Q: What does r²SCAN shifted to the HSE06 gap give for Cu6OF11 [P1]?
A: The calculated onset above band gap is 0.07 eV, the onset of direct absorption at 10 per μm is 1.81 eV, the direct absorption at 589 nm is 11 per μm and the efficiency of an ideal solar cell 0.5 μm thick by direct absorption is 26.6 %.

Task: estimate the r²SCAN+rVV10 result for BaMnBiF [P4/nmm].
Answer: electron mass (in the ab plane) 1.6 m_e and electron mass (along c) 1.9 m_e

Q: What does r2SCAN give for triclinic C16H10BrF3N2O [P-1]?
A: The r2SCAN gap without the coupling is 3.29 eV.

Q: What does r²SCAN+rVV10 give for triclinic C12H14O2 [P-1]?
A: The hole mass (at 28° from the normal to the bc plane) is 3.0 m_e, the hole mass (at 19° from [01−1]) is 7.7 m_e and the hole mass (at 9° from [1−1−1]) is 48 m_e.

Task: estimate the r2SCAN result for orthorhombic Sr3Pd4As4 [Pmmm].
Answer: electrons per atom (filled shells, Pd 4d) 9.4, band centre from the Fermi level (filled shells, Pd 4d) -3.01 eV, electrons per atom (filled shells, As 4s) 1.7, band centre from the Fermi level (filled shells, As 4s) -11.27 eV, electrons per atom (filled shells, As 4p) 4.0 and band centre from the Fermi level (filled shells, As 4p) -3.21 eV

Q: What does r2SCAN give for Ag6Au5Zn [Immm]?
A: The energy of formation is -0.1 eV per atom.

Q: What does r²SCAN+rVV10 give for orthorhombic Sr8As3P2 [Cmmm]?
A: The volume is 32 Å³ per atom.

Q: What does r2SCAN give for cubic Sr2Ca6Pd [Fm-3m]?
A: The states at the Fermi level per eV per atom of its element (Sr 4d) is 0.64, the states at the Fermi level per eV per atom of its element (Ca 3d) is 0.35 and the states at the Fermi level per eV per atom of its element (Pd 4d) is 0.023.

Q: What does r2SCAN give for monoclinic CaZn3F8 [Cm]?
A: The mean Bader basin volume (Ca) is 12.1 Å³, the mean Bader basin volume (Zn) is 8.9 Å³ and the mean Bader basin volume (F) is 14.4 Å³.

Q: What does r2SCAN give for tetragonal SrCdBiH [P4/nmm]?
A: The distance to the next valence band is 0.00 eV.

Q: What does r2SCAN give for hexagonal Zr6MoTe2 [P-62m]?
A: The electrons per atom (filled shells, Zr 4d) is 3.2, the band centre from the Fermi level (filled shells, Zr 4d) is -1.88 eV, the electrons per atom (filled shells, Mo 4d) is 5.4, the band centre from the Fermi level (filled shells, Mo 4d) is -2.03 eV, the electrons per atom (filled shells, Te 5s) is 1.6 and the band centre from the Fermi level (filled shells, Te 5s) is -13.16 eV.

Q: What does r2SCAN give for tetragonal MoNi9Al2 [P4/mmm] (remark: metallic, and in good metals electrons carry most of the heat)?
A: The bulk over shear modulus is 2.10, the longitudinal sound speed is 6.51 km/s, the transverse sound speed is 3.51 km/s, the mean sound speed is 3.92 km/s, the Debye temperature is 523 K and the minimum lattice thermal conductivity is 1.5 W/(m K).